Computed values

At the rev-vdW-DF2 with HSE06 band edges level, Ag<sub>Ti</sub> in PZT 50/50 (R3m) (μ<sub>i</sub> = μ<sub>i</sub>(pure element) for every species) (remark: not checked against measurements) shows a q minimizing the formation energy E<sub>f</sub>(q) at E<sub>F</sub> = E<sub>g</sub>/2 above the VBM of -3 e.
At the dielectric-dependent range-separated hybrid r²SCAN level, N adsorbed on free-standing single-layer GaS shows a stable defect charge q (E<sub>F</sub> = midgap) of 0.00 e, a q<sub>max</sub> (stable charge states) of 1 e and a lowest thermodynamically stable charge state of -1 e.
According to rev-vdW-DF2, a vacancy of Pd in free-standing monolayer PdS2 (pentagonal) has a stable defect charge q (E<sub>F</sub> = midgap) of 0.00 e.
At the rev-vdW-DF2 level, an adatom of Pt on free-standing monolayer 1T-PtS2 shows a stable defect charge q (E<sub>F</sub> = midgap) of 0.00 e.